Computed values

formula	space group	theory	remark	result
VC10N2H8F3	I222	r²SCAN+rVV10 and HSE06	-	11 component of the elastic stiffness tensor in Voigt notation 81.7 GPa; 12 component of the elastic stiffness tensor in Voigt notation 11.5 GPa; 13 component of the elastic stiffness tensor in Voigt notation 5.6 GPa; 22 component of the elastic stiffness tensor in Voigt notation 42.4 GPa; 23 component of the elastic stiffness tensor in Voigt notation 9.5 GPa; 33 component of the elastic stiffness tensor in Voigt notation 260 GPa
IrPS	P2$_1$3	r2SCAN meta-GGA	signs depend on the cell's orientation	bare electronic contribution to r$_{41}$ 0.04 pm/V